Computed values

According to r²SCAN+rVV10, K$_{2}$CuBi intermetallic (space group No. 63) has a bulk modulus of 19 GPa.

At the r²SCAN+rVV10 level, TlPbI3 (space group Cmcm) shows a bulk modulus of 22 GPa.

According to r²SCAN+rVV10, Na$_{15}$Sn$_{4}$ReO$_{18}$F$_{2}$ (space group No. 2) has a bulk modulus of 78 GPa.

According to DFT-r2SCAN, Ru$_{2}$MnSn intermetallic (space group No. 225) has a bulk modulus of 204 GPa.

As measured, Ti2O3 (R-3c) has a bulk modulus of 207.6 GPa (adiabatic). At the DFT-r2SCAN level, dititanium trioxide (space group No. 206) shows a bulk modulus of 203 GPa.

At the DFT-r2SCAN level, titanium molybdenum germanide (Ti$_{4}$MoGe$_{3}$) (space group No. 140) shows a bulk modulus of 159 GPa.

At the r²SCAN+U level, Ti$_{3}$Ru$_{2}$Ir$_{3}$Si$_{2}$O$_{20}$ (space group No. 35) shows a bulk modulus of 274 GPa.

According to DFT-r2SCAN, ScTh$_{3}$P$_{2}$O$_{3}$N (space group No. 156) has a bulk modulus of 138 GPa.